Calculated properties

| compound | space group | functional | C_abs/V of a small sphere in water (400–700 nm) [μm²/μm³] | C_abs/V of a small sphere in water (700–1350 nm) [μm²/μm³] |
|---|---|---|---|---|
| barium palladium arsenide BaPd₅As₂ | Immm, #71 | r²SCAN | 20 | 8.6 |